First-principles data

formula	case	method	remark	optical permittivity along a	optical permittivity along b	optical permittivity along c
perovskite CaTiO3 with 2 Gd substituting for Ca and 1 Ca vacancy per 8 formula units	lowest arrangement found, stress-free, space group Pm, pseudocubic axes a ≤ b ≤ c	PBEsol on r2SCAN+rVV10 geometries	this method missed its lab check	6.17	6.02	6.09
8-formula-unit perovskite SrZrO3 cell containing 2 H in interstitial positions and 1 vacant Sr site	lowest arrangement found, stress-free, space group Pm, pseudocubic axes a ≤ b ≤ c	DFT (LDA)	the same calculation in PBEsol on the r2SCAN+rVV10 structure missed its lab check	4.59	4.59	4.39